A Ta(Hf) center (14-fold site) in Hf6BGe2 [#157] (substitution level 1/18) was studied in PET-OMat-S (machine-learned potential), where its ΔE_sub equals 0.07 eV. Within r²SCAN+D3(BJ), GaGeTe3 [P-31m] is found to have a D_calc of 5.835 g/cc, a mean nearest-neighbor separation of 2.594 Å, a unit-cell parameter a of 6.953 Å, a lattice constant c of 7.140 Å and an average bond length from Ga to its 6 closest atoms of 2.864 Å. LiSrAs(010) surface [#62] (film thickness 9.0 Å) was studied in MACE-MPA-0 (machine-learned potential), where its E_surf equals 0.69 J m⁻². SrRuFeO6(11-20) surface [#149] (film thickness 5.0 Å) was studied in r²SCAN+rVV10, where its E_surf equals 0.73 J m⁻². A neutral Se vacancy (next to 2 Cu and 2 Pd) in PdCu2Se4 [Imma] (28-atom cell) was studied in r²SCAN, where its mean outward relaxation of the nearest neighbours around the defect equals 0.512 Å and its largest host-atom relaxation distance equals 1.766 Å. Within PBEsol, BaSrNiSbO6 [#216] is found to have a polycrystalline transverse sound velocity of 3.731 km s⁻¹ and a Debye characteristic temperature from elastic data of 533.7 K. Within r²SCAN+SOC, Rh2In2Sn [#164] (remark: doubtful: it includes the strain energy of another functional's geometry) is found to have a formation energy of -0.47 eV/atom. Within r²SCAN+D3(BJ)+SOC, InGa2AsSb2 [#6] is found to have a theoretical energy gap between occupied and unoccupied states of 0.032 eV.